DFT results

rev-vdW-DF2 predicts that the reaction Si2H6* → SiH3SiH2* + H* on Ru(10-15) precovered with 2.4 Me-amd per nm² (1.69 nm² cell, Me-amd: N,N'-dimethylacetamidinate) (remark: this method missed its lab check on clean surfaces' barriers; an adsorbate has partly split; an adsorbed state may be short-lived; it may split as it lands) has an activation energy from the adsorbed reactant of 0.05 eV.

r²SCAN+rVV10//rev-vdW-DF2 gives the dissociation step *Rh(CH2CHCH2)(CO) → *Rh(CO) + *CH2CHCH2 on the (100) facet of Rh (remark: the same calculation in rev-vdW-DF2 missed its lab check) an activation energy from the adsorbed reactant of 0.23 eV.

r²SCAN+rVV10//rev-vdW-DF2 predicts that the elementary step CH3CH2I* → CH2CH2I* + H* on CO-covered Mo(110) with 10.7 preadsorbed CO per nm² (1.12 nm² cell) (remark: the same calculation in rev-vdW-DF2 missed its lab check on clean surfaces' barriers; the barrier may be too high, as the path starts above the reactants' lowest state; further bonds break past the saddle) has an activation energy from the adsorbed reactant of 1.25 eV, an ETS − E(separately adsorbed products) of 0.61 eV and an apparent activation energy relative to the gas-phase reactant of 0.60 eV.

r²SCAN+rVV10//rev-vdW-DF2 gives the surface reaction CH3CH2I* → C2H5* + I* on the (111) face of iridium at an initial methylcyclopentadienyl (MeCp) coverage of 1.9 nm⁻² (1.61 nm² cell) (remark: the same calculation in rev-vdW-DF2 missed its lab check on clean surfaces' barriers; further bonds break past the saddle) an activation energy from the adsorbed reactant of 0.40 eV and an ETS − E(separately adsorbed products) of 1.80 eV.

rev-vdW-DF2 predicts that the SiH2CH3–H bond-breaking step SiH3CH3* → SiH2CH3* + H* on Si-terminated CoSi2(111) with 3.6 CO nm⁻² preadsorbed (1.12 nm² cell) (remark: this method missed its lab check on clean surfaces' barriers) has an activation energy from the adsorbed reactant of 0.60 eV, an ETS − E(separately adsorbed products) of 1.09 eV and a ΔΔE_TS (covered − clean, each vs. gas phase) of 0.11 eV.

RPBE//rev-vdW-DF2 predicts that the reaction AlFI* → AlI* + F* on Al-terminated Ni2Al3(10-11) has an activation energy from the adsorbed reactant of 0.29 eV.

rev-vdW-DF2 gives the reaction Al(CH3)2(Cp)* → Al(CH3)(Cp)* + CH3* on Al/Ni-terminated NiAl(110) (remark: this method missed its lab check; an adsorbate's ring lies on the surface, and has nearly left its metal) an activation energy from the adsorbed reactant of 0.38 eV.

optB88-vdW//rev-vdW-DF2 predicts that the decomposition of surface-bound CHNH2 to surface-bound CNH2 and hydrogen adatom on Pt(111) (remark: the same calculation in rev-vdW-DF2 missed its lab check) has an activation energy from the adsorbed reactant of 0.77 eV.